DFT results

ordered Hf₀.₅Zr₀.₅O₂ (space group P2₁), platinum interstitial, ordered alloy / DD-RSH-CAM / nearest-neighbour distance dNN of Pt (neighbour: O), charge +4: 1.96 Å / nearest-neighbour distance dNN of Pt (neighbour: O), charge +2: 1.95 Å / nearest-neighbour distance dNN of Pt (neighbour: O), charge 0: 2.01 Å